DFT results

## LaFI2, isolated sheet, bilayer, one layer rotated by 180°, I directly above La
HSE12 results
calculated band gap: 4.1 eV

## Fe3CoIn4 (P4/mmm, #123)
PBEsol+DMFT results
calculated band gap: 0.0 eV

## HfZr6In (P-6m2, #187)
hybrid DFT (HSE06) results
calculated band gap: 0.0 eV

## SnPbO2 (Pmm2), 3 + 3 superlattice
HLE17 results
calculated band gap: 0.9 eV

## MoNi (Pmma, #51)
hybrid DFT (HSE06) results
calculated band gap: 0.0 eV

## Au (P6/mmm)
r2SCAN-L results
calculated band gap: 0.0 eV
observed: Au (Fm-3m): band gap = 0 eV (a metal, no gap)

## UAuSn (P63/mmc, #194)
DFT (PBEsol) results
calculated band gap: 0.0 eV
observed: band gap = 0 eV (CaIn2 type, metallic, no gap)

## CdZn2BiSb (P-3m1, #164), superlattice with a 2 + 2 repeat
hybrid DFT (HSE06) results
calculated band gap: 0.0 eV